| Formula | Space group | Case | Theory | Strain component in the direction normal to (001) [%] |
|---|---|---|---|---|
| LaLuV2O8 | I-4m2, no. 119 | -0.5% (001) biaxial strain | DFT (r2SCAN) | 0.281 |
| K3VO4 | I-42m | +2% biaxial strain in the (001) plane | DFT (r2SCAN) | -3.168 |
| SiSe2 | I-42d, no. 122 | +3.6% (001) biaxial strain | DFT (r2SCAN) | -3.650 |
| NaLiCdTiO4 | I-4, no. 82 | -1.5% (001) biaxial strain | DFT (r2SCAN) | 2.815 |